DFT results

Cd3LiO4Rb (space group Cm, #8) (+0.5% [010] uniaxial strain) was studied in HSE06, where its calculated lowest direct bandgap equals 2.085 eV, its strain energy E_s equals 0.091 meV atom⁻¹ and its uniaxial stress (+ tensile, − compressive) equals 0.356 GPa.
Within LAK, F6MgNaRb2 (space group Fm-3m, #225) (remark: doubtful: it includes the strain energy of another functional's geometry) is found to have an E_f of -3.04 eV/atom.
Within WC, LuRbS2 (space group P63/mmc, #194) is found to have a calculated lowest direct bandgap of 3.006 eV.
Cl5K2STa (space group I4mm, #107) was studied in PBEsol (remark: doubtful), where its hole effective mass (harmonic mean over directions) equals 1.482 mₑ.
Within HSE06, RbScZnBr3Cl3 (space group P1) is found to have an E_f of -1.82 eV/atom.
LiNCO (space group Cmcm) was studied in rVV10, where its E_f equals -0.38 eV/atom.
AlZr2 (space group I4/mcm, #140) (at the lattice parameters of Zr2Si) was studied in HISS (remark: without LO-TO splitting), where its highest Γ-point phonon frequency equals 411 cm^-1.
Within r2SCAN, KSbTe2 (space group P4mm, #99) is found to have an average volume per atom of 39.6 A^3/atom.